DFT results

zinc-blende GaP, Si–Si defect pair ($\mathrm{Si_{Ga}}$–$\mathrm{Si_{Ga}}$), charge +1, spin 1/2, about C2v symmetry, nucleus: Ga with 4 P at 2.34 to 2.37 Å, 3.86 Å from the atom with the most spin, mean of 2 alike / PBEsol on HSE06 geometries (remark: the isotropic part lacks core polarization) / isotropic hyperfine parameter a(⁶⁹Ga) 221 MHz / anisotropic part (A∥ − a$_{iso}$)/2 of the ⁶⁹Ga hyperfine interaction 7.36 MHz
the reaction Co(CH3N(CH3)CH2CHN(CH3)CH3)Cl* → CoCl* + CH3N(CH3)CH2CHN(CH3)CH3* on Co(0001) / harmonic transition-state theory on optB88-vdW//rev-vdW-DF2 (remark: the same calculation in rev-vdW-DF2 missed its lab check on barriers; an earlier saddle may be higher) / log₁₀ of the forward rate constant k$_{f}$ (s⁻¹) at 200 °C 5.6 / log₁₀ of the forward rate constant k$_{f}$ (s⁻¹) at 300 °C 6.9 / log₁₀ of the forward rate constant k$_{f}$ (s⁻¹) at 400 °C 7.9
As vacancy near the interface of pseudomorphic In$_{0.5}$Al$_{0.5}$As on In$_{0.5}$Ga$_{0.5}$As(001), 0.7 Å into the In0.5Ga0.5As from interface 1, at a site bonded to 1 Al + 1 Ga + 2 In / HSE06 hybrid DFT (remark: one site in one model) / total spin magnetic moment (q = +1) 0.00 Bohr magnetons / minimum In–In distance across the vacancy (q = +1) 3.06 Å
ordered Hf$_{0.5}$Zr$_{0.5}$O$_{2}$ in Pc, Rh substitutional on Hf ($\mathrm{Rh_{Hf}}$), polar orthorhombic phase, Hf and Zr in alternate (001) planes, charge -2, spin 1/2, about C1 symmetry, nucleus: Zr with 7 O at 1.96 to 2.29 Å, 3.49 Å from the atom with the most spin / DD-PBE0 on HSE06 geometries / net unpaired spin inside the atomic Voronoi polyhedron 0.004 electrons
(0001)-oriented GaN with NH$_{2}$ (θ = 0.75) and NH$_{3}$ (θ = 0.25) on separate top Ga atoms, after Br-for-NH$_{2}$ substitution at an areal density of 8.6 × 10¹⁴ cm⁻², simulation cell with a 1.05 nm² cross-section parallel to the surface / r2SCAN+rVV10 (remark: a rebuilt layer, which a real surface needn't reach; from a provisional projection; the polar slab has an unscreened field) / ⟨ICOHP⟩ of intact Ga–N back bonds, before modification, surface Ga sites taking up 1 added Br -5.76 eV / ⟨ICOHP⟩ of intact Ga–N backbonds, after modification, surface Ga with 1 added Br -5.63 eV
pristine (101) facet of anatase TiO$_{2}$, N atom (bonded to 2 C and Si) of intact adsorbed SiH(NMe2)3, at a coverage of 0.86/nm² / PBEsol ΔSCF on r2SCAN+rVV10 geometries (remark: not checked against measurements; at best metastable, as a reacted form is lower) / ΔE$_{B}$(N 1s) relative to gas-phase 3DMAS (N bound to 2 C and Si) 0.56 eV
the reaction CH3CH(CH3)NC(CH3)N* → CH3CH(CH3)NCCH3* + N* on Al/Cu-terminated θ-CuAl2(101) / rev-vdW-DF2 (remark: not checked against measurements; the surface itself rearranges) / ΔE$_{r}$ (each adsorbed species calculated separately) -0.06 eV
uncoated rutile-phase SnO$_{2}$(110), ordered monolayer of the amine C12H27N (R-NH2 → RNH2*, R = dodecyl) / r2SCAN+rVV10 on rev-vdW-DF2 geometries (remark: not checked against measurements; sensitive to the slab's thickness; a small difference, which magnifies errors; at one density or more, not every molecule is bonded to the surface) / energy change per molecule added on taking the packing density from 3.11 to 4.66 per nm² (negative if energy is released) -1.3 eV
free-standing (110) slab of tetragonal (P42/nmc) ZrO$_{2}$ with 6 cation layers, indexed to lattice parameters 3.6, 3.6 and 5.2 Å, peroxo groups on both faces, from 2 added O per 26 Å² cell on each / one-shot HSE06 on r2SCAN+rVV10 orbitals and geometries (remark: not checked against measurements; it may have no barrier to the lower form; only metastable) / specific surface energy (mean of both faces, relative to the crystal and free O2 at 0 K) 2.00 J/m² / energy measured from the monoclinic (P21/c) bulk and a reservoir of free O$_{2}$ at 0 K 647.3 meV per cation
melt-quenched amorphous InGaZnO$_{4}$ (quench rate 270 K/ps), hydroxyl's O at interstitial H (charge +1) / LAK ΔSCF on r2SCAN geometries (remark: a learned potential made the glass; without the cell's charged background, about 0.2 eV higher per unit of positive charge; some sites include a lasting rearrangement of the glass) / ΔE$_{B}$(O 1s) averaged over the 6 sites with a first coordination shell of 1 In and 2 Zn, measured from the mean O value in the film without defects 1.60 eV
the reactant complex of the gas-phase oxidative addition Ru(chd)(CO)2 + H2S → RuH(chd)(SH)(CO)2, singlet; chd: 1,3-cyclohexadiene / ωB97X-D3(BJ) / length of the S–H bond that is cleaved in the reaction 1.34 Å / Mayer bond order of the S–H bond broken in the reaction 0.95 / Ru-S internuclear distance for the bond formed in going from reactants to products 2.40 Å / Mayer bond order (MBO) of the Ru–S bond created during the reaction 0.58 / Ru-H internuclear distance for the bond formed in going from reactants to products 3.11 Å / Mayer bond order (MBO) of the Ru–H bond created during the reaction 0.00
AsGaIn≡As• defect near the interface of Al$_{2}$O$_{3}$ on As-ended In$_{0.5}$Ga$_{0.5}$As(001), 1.4 Å into the In0.5Ga0.5As from interface 2, the lower As-terminated (001) face of In0.5Ga0.5As against Al2O3, total charge 0, reaction: among the atoms of As• + H2S, a step that forms As-S / HISS (remark: one path at one site in one model; not checked against measurements) / final-state energy relative to the isolated neutral dangling bond and gas-phase H$_{2}$S -0.35 eV
bare MgO(100), C atom (bonded to 3 H and N; one of 4 alike) of intact adsorbed Zr(NEtMe)4, coverage 0.71 per nm² / PBEsol ΔSCF on r2SCAN+rVV10 geometries (remark: not checked against measurements) / C 1s BE shift relative to the average over 4 C atoms with 3 H and one N neighbor in free Zr(NEtMe)4 molecules -0.84 eV
diamond-cubic Ge in Fd$\bar{3}$m, C–C defect pair ($\mathrm{C_{Ge}}$–$\mathrm{C_{Ge}}$), net spin moment: 0 μB for charge -2, 1 μB for charge -3, metastable defect configuration for charge -2 / HISS + one-dimensional multiphonon theory with HSE06 coupling (remark: a lower electronic state was found; the pair isn't bound at some charges; such values missed their lab check badly, and real capture can be far faster) / direct NMP electron capture cross section, 300 K, charge state -2 1.8e-16 cm²
WO$_{3}$ (amorphous), reaction W-O + H2 → W-H + H-O of one molecule with one W-O bond, lowest of all such bonds tested / rev-vdW-DF2 on r2SCAN+rVV10 geometries (remark: the same calculation in r2SCAN+rVV10 missed its lab check on reaction energies; a learned potential made the glass; its cells are open ones, with large voids; the search is unsure in glasses with a metal; reducing the cations instead may be far more favourable; the attacked bond doesn't fully break) / energy of the product minus that of the free molecule plus the empty glass -0.23 eV
monoclinic HfO2 in P21/c, N on O's site, threefold O site, charge +4, 1 unpaired electron, N relaxed off the site, like an interstitial beside a vacancy, no free-carrier scattering, 1e20 defects/cm³ / PBEsol (partly with r2SCAN force constants) + T-matrix and Boltzmann transport (remark: the same calculation in r2SCAN missed its lab check on dopants that give free carriers; the defect's scattering is probably a little low; leaves out scattering by the defect's spin or reorientation; the host's anharmonic force constants fit less well than usual) / average phonon-defect scattering rate at 1.5 THz 11 ns⁻¹ / average phonon-defect scattering rate at 2 THz 35 ns⁻¹ / average phonon-defect scattering rate at 3 THz 100 ns⁻¹ / average phonon-defect scattering rate at 4 THz 130 ns⁻¹ / average phonon-defect scattering rate at 6 THz 160 ns⁻¹ / average phonon-defect scattering rate at 8 THz 170 ns⁻¹